Computed values

Compound  Symmetry  Case  Functional  Result
tetragonal NiPdAuZn3  I4/mmm, no. 139  -0.75% equibiaxial strain in (110)  r2SCAN  out-of-plane strain normal to (110) 1.042 %
tetragonal PbAl2SnO6  P4/mmm, no. 123  -  AM05  E_form -2.0 eV/atom